Simulation summary

Ta₃Nb₂Pt (space group Cmmm, no. 65)
functional: PBEsol
formation energy: -0.3 eV/atom